Computed values

## AlB2N3 [P63/m]
vdW-DF3-opt2 results
remark: doubtful: it includes the strain energy of another functional's geometry
E_f: -1.14 eV/atom

## Cu3In2Bi [Amm2]
DFT-LDA results
remark: doubtful: it includes the strain energy of another functional's geometry
E_f: 0.18 eV/atom

## Ca2GaTaO6 [I4/m]
GGA-PBEsol results
E_f: -2.86 eV/atom

## TiSnN2H2 [P4mm]
MACE-MPA-0 (machine-learned potential) results
E_f: 0.01 eV/atom

## CsKHgPb [Ama2]
PET-OMat-S (machine-learned potential) results
E_f: -0.23 eV/atom

## Ce2CuO4 [I4/mmm]
GGA-PBEsol results
E_f: -2.77 eV/atom

## PdV2S6 [C2/m]
r²SCAN+D3(BJ) results
E_f: -0.78 eV/atom

## Ag2ZnSnS3Te [Cm], Cm configuration, 50% heteroatomic pairs
GGA-PBEsol results
E_f: -0.27 eV/atom

## Ti4Au3 [I4/mmm]
WC results
remark: doubtful: it includes the strain energy of another functional's geometry
E_f: -0.40 eV/atom

## PbZn3Te4 [R3m]
r²SCAN results
E_f: -0.46 eV/atom

## GdCoPb5 [P4/mmm]
PET-OMat-S (machine-learned potential) results
E_f: -0.03 eV/atom

## MnCu4Zn5 [P4/mmm]
PET-OMat-S (machine-learned potential) results
E_f: -0.07 eV/atom

## Ru2RhAgAl6 [Amm2]
r²SCAN results
E_f: -0.62 eV/atom

## Cs2YScTe4 [P-3m1]
r²SCAN results
E_f: -1.57 eV/atom

## PtPdV6Si4 [Pm]
GGA-PBEsol results
E_f: -0.48 eV/atom

## CoPt4Ni3Si4 [Pm]
GGA-PBEsol results
E_f: -0.64 eV/atom

## IrPt4Ag3 [P3m1]
PET-OMat-S (machine-learned potential) results
E_f: 0.09 eV/atom

## Ni12AlSi3 [P4/mmm]
HSE results
E_f: -0.39 eV/atom

## MnPt15 [Pm-3m]
r²SCAN results
E_f: -0.01 eV/atom

## ordered Al1.5Ga2.5C3 [Pm]
PET-MAD-S 1.6 (machine-learned potential) results
E_f: 0.17 eV/atom

## Al5N2PAs2 [R3m]
OFR2 results
remark: doubtful: it includes the strain energy of another functional's geometry
E_f: -0.58 eV/atom

## KTiCl3 [P63/mmc]
r²SCAN results
E_f: -1.93 eV/atom

## Sb5BP6 [C2/m]
GGA-PBEsol results
E_f: 0.23 eV/atom

## In7N2P5 [I-4m2]
PET-OMat-S (machine-learned potential) results
E_f: -0.06 eV/atom